First-principles data

Crystal	Symmetry	Functional	Remark	ΔE_mix vs. P6/mmm ZrB₂ and P6/mmm ZrAl₂ [meV/atom]
Zr₄AlB₇	P6̄m2, No. 187	PET-OMAD-S (machine-learned potential)	doubtful: the cell and its end members may not have kept one structure	153.5